Computed values

- Ir(111)-(2×2) with 0.25 ML of O in fcc sites, surface Ir atom (bonded to 9 Ir, and to Br of the adsorbate; 1.2 Å below the adsorbate-free surface's top heavy atom) beside adsorbed atomic Br, coverage 0.98 per nm²: r2SCAN+rVV10 shortest Ir–Ir bond length 2.71 Å, longest Ir–Ir bond length 2.74 Å, Ir–Br bond length to the adsorbate 2.43 Å